Simulation summary

ZrOTe (space group #115) was studied in PBEsol, where its density ρ equals 5.637 g/cm^3, its mean NN distance equals 2.372 angstrom, its a-axis lattice constant equals 3.690 angstrom, its unit-cell edge length c equals 10.16 angstrom and its avg. NN distance at the Te site (2 neighbors) equals 2.739 angstrom.
Within PBE, AuCuIn4 (space group I422) is found to have a density ρ of 9.167 g/cm^3, a mean NN distance of 2.880 angstrom, an a-axis lattice constant of 6.867 angstrom, a unit-cell edge length c of 5.529 angstrom and an avg. NN distance at the Au site (10 neighbors) of 2.903 angstrom.